DFT results

crystal & space group & theory & plasma energy [eV] & Fermi-surface rms average of vF [×10⁵ m/s] & figure of merit ρ0λ [×10⁻¹⁶ Ω m²] & min. plasma freq. [eV] & plasma frequency along the direction where it is highest [eV] & resistivity scaling figure of merit ρλ for the best axis [×10⁻¹⁶ Ω m²] \\
\hline
Ti2Co3Si2 & R3m & DFT (r2SCAN) & 1.61 & 1.54 & 31.0 & 1.60 & 1.64 & 30.7 \\
MgBi2 & C2/m & r2SCAN+rVV10 & 5.27 & 8.81 & 16.5 & 2.86 & 7.07 & 10.0 \\
La6Zn2C & P21/c & DFT (r2SCAN) & 1.61 & 1.98 & 40.9 & 1.47 & 1.78 & 33.7 \\
Zr₂TiRu₅B₂ & P4/mbm & DFT (r2SCAN) & 3.39 & 3.33 & 15.8 & 3.29 & 3.58 & 13.2 \\